Calculated properties

Task: estimate the r2SCAN result for SrPtIn₆ [P4/mmm].
Answer: DOS near E_F (about ±0.2 eV) 0.300 states/eV per atom

Task: estimate the PBEsol result for Dy3Ag3Si2Ge [P-62m].
Answer: total magnetic moment per atom 1.61 μB per atom

Task: estimate the HSE06 result for ordered EuS₀.₅Te₀.₅ [P4/mmm].
Answer: computed electronic band gap 0.00 eV

Q: What does HSE12s give for 4H-Ag [P63/mmc]?
A: The DOS near E_F (about ±0.2 eV) is 0.243 states/eV per atom and the mean Fermi velocity ⟨v_F⟩ is 15.62 10⁵ m/s.

Q: What does PET-MAD-S 1.6 (machine-learned potential) give for GaSb₃S₂Se₂Te₂ [Cm] (remark: doubtful: it includes the strain energy of another functional's geometry)?
A: The ΔH_f is -0.28 eV atom⁻¹.

Task: estimate the PBEsol result for ZnSnO₃ [I4/mcm].
Answer: average volume per atom 11.8 Å³ per atom

Task: estimate the SevenNet-0 (machine-learned potential) result for Ag₇In [Fm3̄m].
Answer: wavenumber of the lowest-lying optical phonon at the Brillouin zone centre (negative if imaginary) 56.93 cm^-1

Task: estimate the r2SCAN result for MgMoMn₂B₄ [Pmmm].
Answer: ΔH_f -0.23 eV atom⁻¹